Computed values

formula; functional; remark; distance to the nearest Ag atom (at the step's foot) [Å]; Bader charge (at the step's foot) [e]; magnitude of its Hirshfeld spin moment (at the step's foot) [μB]
isolated Ti(ads) at step B (triangular microfacet) of Ag(111); r2SCAN+rVV10; the adatom is metastable, as it's lower once it enters or rearranges the surface; 2.74; 1.06; 1.93